Simulation summary

According to HSE12, RbBaRhF6 (F-43m) has a computed largest energy gap near the Fermi level of 5.479 eV and a computed E_gap (HOMO-LUMO) of 5.479 eV.
According to PET-OMAD-S (machine-learned potential), hexagonal Hf₆Sn₂Ge (P-62m) has an elastic stiffness constant C44 of 76.52 GPa, a Poisson's ratio (Hill) of 0.300, a speed of sound (longitudinal, polycrystalline) of 3.916 km s⁻¹, an aggregate shear-wave velocity VS of 2.093 km s⁻¹ and an elastic-constant Debye temperature TD of 253.4 K.